With WC, we obtain for Ag4InBi [F-43m] a volume per atom of 20.2 A^3/atom.
Calculations on HgS [P63/mmc] with r2SCAN+D3(BJ) yield a DOS within ~0.2 eV of EF of 0.222 states/eV per atom, an average band velocity magnitude at EF of 3.933 10⁵ m/s and an energy relative to the P3221 phase of 236.4 meV/atom.